Calculated properties

| crystal | method | remark | electron barrier [eV] | hole barrier [eV] |
|---|---|---|---|---|
| Im3̄m Ta(110) deposited on R3̄m RbDyS₂(101̄4), lattice match 2 | r²SCAN+rVV10 with HSE06 band edges | this method failed a lab check: a barrier's change between two metals on one substrate; 4f levels left out | 0.123 | 3.02 |
| P6₃/mmc C(0001) deposited on F4̄3m BeS(110) | r²SCAN+rVV10 with HSE06 band edges | this method failed a lab check: a barrier's change between two metals on one substrate | 1.35 | 2.72 |
| CoSi₂/AlGaSb₂(001) interface | r²SCAN with HSE06 band edges | this method failed a lab check: a barrier's change between two contacts on one III–V crystal; this method failed a lab check: a barrier's change between two nitrides or other such compounds on Si or Ge | 0.488 | 0.359 |
| Fm3̄m TiC(100) deposited on I4̄2d AgAlSe₂(101) | r²SCAN+rVV10 with HSE06 band edges | this method failed a lab check: a barrier's change between two metals on one substrate | 1.69 | 0.623 |
| Fm3̄m Ni(111) deposited on P3̄m1 Ag₂BaS₂(0001) | r²SCAN+rVV10 with HSE06 band edges | this method failed a lab check: a barrier's change between two metals on one substrate | 0.625 | 1.36 |
| TaC(100)/ML PdSe₂ | r²SCAN+rVV10 with HSE06 band edges | the sheet didn't stay whole; this method failed a lab check: a barrier's change between two contacts, against spectra | 0.778 | 1.47 |
| I4/mmm NbGa₃(001) deposited on C2/c Bi₂Ti₄O₁₁(100) | r²SCAN+rVV10 with HSE06 band edges | this method failed a lab check: a barrier's change between two metals on one substrate | 0.431 | 3.13 |
| P4/mmm NbRu(110) on Cc Cu2GeSe3(010) | r²SCAN+rVV10 with HSE06 band edges | this method failed a lab check: a barrier's change between two metals on one substrate | -0.100 | 0.583 |
| P4/nmm HfSiS(001) deposited on P6₃22 SrTa₄O₁₁(112̄2) | r²SCAN+rVV10 with HSE06 band edges | this method failed a lab check: a barrier's change between two metals on one substrate | 1.13 | 3.78 |
| Im3̄m Ta(100) deposited on Fm3̄m CaO(100) | r²SCAN+rVV10 with HSE06 band edges | this method failed a lab check: a barrier's change between two metals on one substrate | 0.603 | 4.71 |
| Fm-3m NbN(100) on I-43d Th3P4(100) | r²SCAN+rVV10 with HSE06 band edges | this method failed a lab check: a barrier's change between two metals on one substrate | -0.171 | 0.718 |
| P6/mmm NdGa₂(101̄2) deposited on Fm3̄m CrN(100) | r²SCAN+rVV10 with HSE06 band edges | this method failed a lab check: a barrier's change between two metals on one substrate; 4f levels left out | 0.457 | 1.16 |